hybrid DFT (HSE06) predicts that MoBO3 (R-3c) has a net magnetic moment μ of 0.00 μB/atom.